RPBE predicts that Re diffusion along the coincidence interface of Ir(111) with Ti-terminated TiN(111) (matched at 16:13 surface cells, rotated by 13.9°, TiN strained by 0.8% and 0.8%) (remark: the same calculation in r2SCAN missed its lab check; an idealized interface; metastable, as the host can rebuild around the defect; not relaxed in its magnetic state) has a relative energy of the substitutional Re–vacancy pair on Ir sites, referenced to the most stable Re state there of 1.16 eV.